First-principles data

Compound	Space group	System	Method	Remark	Result
P42/nmc-phase HfO2 with 4.69% O-site vacancies left uncompensated	-	no applied stress or strain, modeled with a Hf32O61 cell	r2SCAN meta-GGA	the same calculation in r2SCAN+rVV10 missed its lab check; the tetragonal cell is distorted, and is tetragonal only on average; the cell is held, and may deform if free	orientationally averaged static dielectric constant, clamped cell 48.7; smallest principal static relative permittivity, strain-clamped 18.6; intermediate principal static dielectric constant at constant strain 57.2; ε_max^S (static, largest principal value) 70.2
vapor-phase N2H4 addition to VOCl3 producing V(NH2NH)(OH)Cl3	-	-	transition-state theory with Eckart tunneling on PW6B95-D3(BJ)//ωB97X-D3(BJ)	not checked against measurements; may be far slower at low pressure	log10(k_∞/cm³ molecule⁻¹ s⁻¹) at 100 °C -26.1; log10(k_∞/cm³ molecule⁻¹ s⁻¹) at 200 °C -23.9; log10(k_∞/cm³ molecule⁻¹ s⁻¹) at 300 °C -22.4; log10(k_∞/cm³ molecule⁻¹ s⁻¹) at 400 °C -21.3
amorphous SiO2 with 4.1 OH per nm²	-	Hf(NO3)4 adsorbed on a full inhibitor layer of (dimethylamino)trimethylsilane (bound by SiMe3(NMe2) + H* → SiC3H9* + C2H7N; 2.8 per nm²), 1.45 nm² cell	rev-vdW-DF2//r2SCAN+rVV10	not checked against measurements; one patch of a glass that a learned potential made; the slab has a lower form	E_ads of the molecule (negative = bound) -0.57 eV
gaseous SiOI2⁻	-	doublet, anion of: diiodooxosilicon	ωB97X-D3(BJ)	-	harmonic frequency 1 of 6 (lowest to highest) 67 1/cm; harmonic frequency 2 of 6 (lowest to highest) 162 1/cm; harmonic frequency 3 of 6 (lowest to highest) 192 1/cm; harmonic frequency 4 of 6 (lowest to highest) 308 1/cm; harmonic frequency 5 of 6 (lowest to highest) 344 1/cm; harmonic frequency 6 of 6 (lowest to highest) 1155 1/cm
gaseous Mo(C6H6)(CO)	-	name: (benzene)(carbonyl)molybdenum	PBE0-D3(BJ)//ωB97X-D3(BJ)	not checked against measurements	ionization energy without geometry relaxation 6.52 eV; first adiabatic ionization energy 6.40 eV; vertical electron affinity EA_v 0.52 eV; adiabatic electron affinity 0.75 eV; anion VDE 0.97 eV
hexagonal TaSi2	P6_222	Mg diffusion via vacancies, substitutional on the Si site, paired with V_Si	r2SCAN meta-GGA	not checked against measurements	impurity–vacancy binding energy (positive if attractive) 0.08 eV
a free-standing (001) film of 6 cation layers cut from antipolar orthorhombic (Pbca) Hf0.5Zr0.5O2	-	indexed on a 10.0 × 5.2 × 5.1 Å cell, Hf and Zr in alternate planes, in-plane lattice relaxed, with areas as cut, bare	one-shot HSE06 on r2SCAN+rVV10 orbitals and geometries	not checked against measurements; the k-mesh can miss a band edge	E_ea relative to the bulk conduction-band edge (mean of both sides) 2.27 eV
Mo(110) with 0.9 Cl per nm² on its terrace	-	etch step *MoO2 + *Cl → MoO2Cl(g) (the Mo is an adatom, and takes Cl from the terrace), 1.12 nm² cell	r2SCAN+rVV10	the open-shell product is less sure	ZPE correction to the reaction energy with products fully separated -0.02 eV